{"compound": "Co6Fe4NiPt", "space_group": "Fmm2", "method": "PW91", "remark": "doubtful: it includes the strain energy of another functional's geometry", "enthalpy of mixing ΔH_mix from the Pmm2 end members Co3Fe2Ni and Co3Fe2Pt [meV per atom]": -2.572}